First-principles data

With r²SCAN+U, we obtain for GdTiSbO6 [P312] a density of 6.09 g/cm³ and an energy above competing phases of 14 meV/atom.

With r2SCAN meta-GGA, we obtain for the (201) surface of CuS2 [Pa-3] a surface energy of 0.43 J/m².

Calculations on AuCu3-type YPd3 with r2SCAN meta-GGA yield a density of 9.85 g/cm³, an energy above competing phases of -109 meV/atom, a cohesive energy of 4.99 eV/atom and a states at Fermi level of 0.31 per eV per atom.

With r2SCAN meta-GGA, we obtain for sillimanite (Al2SiO5) a net moment of 0.00 μB per atom.

With strained cells' stresses (r²SCAN), we obtain for zinc-blende GeSi [F-43m] a longitudinal modulus, as AMSET was given it of 170 GPa.

With r²SCAN+rVV10, we obtain for InZr4Se8 [R-3m] a volume of 27.6 Å³ per atom.

Calculations on a (211) slab of Sc2BiTe [Pbcm] with r2SCAN meta-GGA yield a work function of 2.85 eV.

Calculations on CdZnSe2 [P-4m2] with r²SCAN+rVV10 yield a volume of 25.3 Å³ per atom.

With GLLB-SC, we obtain for copper(I) tetracyanoborate [P-43m] a computed excess of the least direct gap over the band gap in GLLB-SC of 0.11 eV.

Calculations on Pr2Ga [Pnma] with r²SCAN, from the optical spectrum yield a plasma energy of the free electrons of 2.33 eV.

With r2SCAN meta-GGA, we obtain for Ta7Cr [R-3m] a largest atomic moment of 2.65 μB, a magnetisation of 0.00 T, a size of the spin polarisation at Fermi level of 0.00 % and a lead of parallel spins over the best other order of -155 meV per magnetic atom.

Calculations on Ho3TlN [Pm-3m] with r2SCAN meta-GGA (remark: 4f moments left out) yield a net moment of 0.00 μB per atom.

With r²SCAN+rVV10, we obtain for K4MgF6 [R-3c] an energy of formation of -3.24 eV per atom.

With r2SCAN meta-GGA, we obtain for a (130) slab of SrLuCuSe3 [Cmcm] a surface energy of 0.50 J/m².

With r2SCAN meta-GGA, we obtain for Zr4SiC2 [Cmcm] a shear modulus of 103 GPa and a Young's modulus of 256 GPa.

With r2SCAN meta-GGA, we obtain for Mn5B6 [Cmmm] an energy of formation of -0.42 eV per atom.

Calculations on La7Ni3 [P63mc] with Meep, on r²SCAN yield a wire-grid extinction ratio at 365 nm of 25.5 dB and a wire-grid transmittance at 365 nm of 67 %.

Calculations on CdGaPS [R3m] with Boltzmann equation in r²SCAN yield a share of the lattice thermal conductivity that is tunnelling between modes at 300 K by the Boltzmann equation in r2SCAN of 0.00 %, a ratio of the best direction's lattice thermal conductivity to the worst's at 300 K by the Boltzmann equation in r2SCAN of 1.29, a lattice thermal conductivity in its worst direction at 300 K by the Boltzmann equation in r2SCAN of 15.89 W/(m K), a mean width of the phonons, as a share of their frequency, at 300 K by the Boltzmann equation in r2SCAN of 0.70 % and a mean lattice thermal conductivity in r2SCAN at 300 K of 19.0 W/(m K).

Calculations on Hf4PdC3 [R-3m] with r2SCAN meta-GGA yield an energy of formation of -0.96 eV per atom.

Calculations on Nd2PbO [P4/nmm] with HSE06 hybrid DFT yield a volume of 25.1 Å³ per atom.

Calculations on MgMnB2O5 [P-1] with r²SCAN+U yield a volume of 9.9 Å³ per atom.

With Boltzmann equation in the hybrid HSE06, we obtain for Cu2HgGeTe2Se2 [C2] (remark: k-mesh untested) a ratio of the best direction's lattice thermal conductivity to the worst's at 300 K by the Boltzmann equation in HSE06 of 1.27, a lattice thermal conductivity in its worst direction at 300 K by the Boltzmann equation in HSE06 of 1.57 W/(m K) and a mean lattice thermal conductivity in HSE06 at 300 K of 1.84 W/(m K).

With r²SCAN, intrinsic part, bands filled at 300 K, we obtain for TaW [Fd-3m] a spin Hall conductivity in r2SCAN with the spin along its own flow of 0 ħ/e S/cm and a spin Hall conductivity in r2SCAN of -532 ħ/e S/cm.

Calculations on MgZnSi2P4 [I-4] with perturbation theory (r²SCAN) yield an electronic permittivity, as AMSET was given it of 8.6.